Rb2CaH4 [I4/mmm] | DFT-r2SCAN | mean electronic permittivity: 2.80 | mean static permittivity: 8.5 | mean polar phonon: 83 meV | mean phonon: 53 meV
wurtzite GaP, holes | PBEsol on HSE06 bands+SOC | drift mobility at 300 K: 260 cm²/(V s) | weighted mobility at 300 K: 110 cm²/(V s) | diffusion coefficient at 300 K: 6.7 cm²/s | momentum relaxation time at 300 K: 98 fs | acoustic branches share of resistance to nearest 5 percent: 15 | conductivity mass at 300 K: 0.67 m_e
montebrasite (LiAl(PO<sub>4</sub>)(OH)), evaluated at temperature T = 300 K | DFT-r2SCAN | lattice thermal conductivity: 9.9 W/(m K) | isotopically pure lattice thermal conductivity: 10 W/(m K) | lattice thermal conductivity in 100 nm grains: 6.9 W/(m K) | lattice thermal diffusivity: 3.6 mm²/s | isochoric heat capacity: 2.73 MJ/(m³ K) | heat capacity weighted anharmonic linewidth percent of frequency: 2.1
Sc<sub>5</sub>As<sub>4</sub>Se [Immm, no. 71] | DFT-r2SCAN | resistivity rise at 300 K: 0.39 % per K | resistivity at 77 K: 1.8 μΩ cm | resistivity of 8nm wire along best of three axes at 300 K: 34 μΩ cm | current weighted mean free path at 300 K: 17 nm | Drude lifetime at 300 K: 25 fs | electronic thermal conductivity by Wiedemann Franz at 300 K: 41 W/(m K)
ZnNiCoF6 [P-31c] | r2SCAN+U | rms displacement at 298 K (F, c): 0.099 Å | rms displacement at 298 K (F, perpendicular to c): 0.093 Å
Cu<sub>4</sub>P<sub>3</sub>Se<sub>4</sub> [P-1, no. 2] | DFT-r2SCAN | static dielectric constant: 12
SrZrV<sub>2</sub>O<sub>8</sub> [P-3m1, no. 164], holes | r2SCAN+SOC | Seebeck coefficient at 300 K (doping 1e+18 per cm³): 634 μV/K | Seebeck coefficient at 300 K (doping 1e+19 per cm³): 436 μV/K | Seebeck coefficient at 300 K (doping 1e+20 per cm³): 238 μV/K | Seebeck coefficient at 300 K (doping 1e+21 per cm³): 79 μV/K
rock-salt KCl, holes | HSE06+SOC | Seebeck coefficient at 300 K (doping 1e+18 per cm³): 686 μV/K | Seebeck coefficient at 300 K (doping 1e+19 per cm³): 488 μV/K | Seebeck coefficient at 300 K (doping 1e+20 per cm³): 294 μV/K | Seebeck coefficient at 300 K (doping 1e+21 per cm³): 131 μV/K
Sr2MgBi2 [Cmc21] | DFT-r2SCAN | powder d: 18.7 pm/V | largest d with pump and harmonic polarised alike: 31.6 pm/V | Miller ratio: 0.026 pm/V
Zn2P2S6 [R-3], at 300 K | r2SCAN+rVV10 | frequency below which heat is carried in 100 nm grains (50%): 41 cm-1 | frequency below which heat is carried in 100 nm grains (90%): 150 cm-1
InVO<sub>4</sub> [Pnc2, no. 30], evaluated at temperature T = 600 K | DFT-r2SCAN | median free path (heat carriers): 8.8 nm | median speed (heat carriers): 3.1 km/s | median lifetime (heat carriers): 2.6 ps
Ag<sub>2</sub>GeS<sub>3</sub> [Cmc2<sub>1</sub>, no. 36] | DFT-r2SCAN | mean longitudinal polar phonon: 29 meV
BeAl<sub>2</sub>SiN<sub>4</sub> [I-42m, no. 121] | DFT-r2SCAN | nearest neighbours (Si–N): 1.76 Å | nearest neighbours (Be–N): 1.82 Å | nearest neighbours (Al–N): 1.87 Å
LaY<sub>7</sub>O<sub>12</sub> [C2/c, no. 15], electron carriers | r2SCAN+SOC | highest power factor over relaxation time (300 K): 3.0 ×10¹⁰ W/(m K² s) | highest power factor over relaxation time (600 K): 7.1 ×10¹⁰ W/(m K² s) | highest power factor over relaxation time (900 K): 10 ×10¹⁰ W/(m K² s)
SrZrO3 [Pnma] | DFT-r2SCAN | rms displacement along one axis at 298 K (Sr): 0.086 Å | rms displacement along one axis at 298 K (Zr): 0.058 Å | rms displacement along one axis at 298 K (O): 0.090 Å
Ba<sub>3</sub>SrMg<sub>2</sub>Si<sub>4</sub>O<sub>14</sub> [Cm, no. 8], evaluated at temperature T = 300 K | DFT-r2SCAN | cubic forces at classical thermal displacements percent of harmonic: 14 | four phonon percent of heat carrying phonons scattering: 7 | tunnelling percent of conductivity: 17
Dy<sub>2</sub>O<sub>2</sub>S [P-3m1, no. 164], electron carriers | r2SCAN+SOC | Seebeck coefficient at 300 K (doping 1e+18 per cm³): -497 μV/K | Seebeck coefficient at 300 K (doping 1e+19 per cm³): -302 μV/K | Seebeck coefficient at 300 K (doping 1e+20 per cm³): -127 μV/K | Seebeck coefficient at 300 K (doping 1e+21 per cm³): -38 μV/K
Be<sub>2</sub>Si<sub>2</sub>As<sub>3</sub>P [C2, no. 5] | HSE06+SOC | undoped conductivity over relaxation time (best conducting, 900 K): 0.00064 ×10¹⁸ per Ω m s | undoped conductivity over relaxation time (second, 900 K): 0.00052 ×10¹⁸ per Ω m s | undoped conductivity over relaxation time (third, 900 K): 0.00051 ×10¹⁸ per Ω m s
Ga2TeS2 [I41md], at 300 K | r2SCAN+rVV10 | lattice thermal conductivity (a): 4.3 W/(m K) | lattice thermal conductivity (b): 4.3 W/(m K) | lattice thermal conductivity (c): 4.5 W/(m K)
Cs3AuGe4 [Pmmn] | r2SCAN+SOC (remark: The undoped crystal's own electrons and holes change the coefficient by 10 μV/K or more up to 10¹⁸ per cm³ at 900 K, and the second set's often at heavier doping and lower temperature too. Those values hang on the gap, and on giving electrons and holes the same relaxation time. r2SCAN usually makes a gap too narrow. HSE06 gives these bands a gap of 1.24 eV) | undoped Seebeck coefficient (a, 600 K): -454 μV/K | undoped Seebeck coefficient (a, 900 K): -383 μV/K | undoped Seebeck coefficient (b, 600 K): -927 μV/K | undoped Seebeck coefficient (b, 900 K): -640 μV/K | undoped Seebeck coefficient (c, 600 K): 303 μV/K | undoped Seebeck coefficient (c, 900 K): 246 μV/K
NaZnP [P4/nmm] | DFT-r2SCAN | electronic permittivity: 7.87 | ionic permittivity: 7.82 | refractive index: 2.80 | birefringence: 0.457 | reflectance below the gap: 0.225 | electronic polarisability: 9.26 Å³ per formula unit
Tl<sub>2</sub>PaF<sub>7</sub> [C2/c, no. 15] | DFT-r2SCAN | formation energy: -3.3 eV/atom
CaP [P-62m, no. 189], electron carriers | r2SCAN+SOC (remark: The undoped crystal's own electrons and holes change the coefficient by 10 μV/K or more up to 10¹⁸ per cm³ at 600 K and up to 10¹⁹ at 900 K, and the second set's often at heavier doping and lower temperature too. Those values hang on the gap, and on giving electrons and holes the same relaxation time. r2SCAN usually makes a gap too narrow. HSE06 gives these bands a gap of 0.97 eV) | Seebeck coefficient at 300 K (doping 1e+18 per cm³): -485 μV/K | Seebeck coefficient at 300 K (doping 1e+19 per cm³): -291 μV/K | Seebeck coefficient at 300 K (doping 1e+20 per cm³): -130 μV/K | Seebeck coefficient at 300 K (doping 1e+21 per cm³): -54 μV/K
half-Heusler ScPdSb [F-43m] | r2SCAN+SOC (remark: The undoped crystal's own electrons and holes change the coefficient by 10 μV/K or more up to 10¹⁸ per cm³ at 300 K, up to 10¹⁹ at 600 K and up to 10²⁰ at 900 K, and the second set's often at heavier doping and lower temperature too. Those values hang on the gap, and on giving electrons and holes the same relaxation time. HSE06 gives these bands a gap of 0.40 eV) | undoped Seebeck coefficient with scattering by density of states (300 K): 446 μV/K | undoped Seebeck coefficient with scattering by density of states (600 K): 238 μV/K | undoped Seebeck coefficient with scattering by density of states (900 K): 173 μV/K